Simulation summary

| Compound | Space group | Functional | Remark | Mixing enthalpy with respect to P1 MgGaAlSe3Te and P1 MgGaAlS3Te [meV/atom] |
|---|---|---|---|---|
| MgGaAlSeS2Te | P1 | DFT (LDA) | doubtful: it includes the strain energy of another functional's geometry | 1.296 |
| MgGaAlSe2STe | P1 | DFT (LDA) | doubtful: it includes the strain energy of another functional's geometry | 1.424 |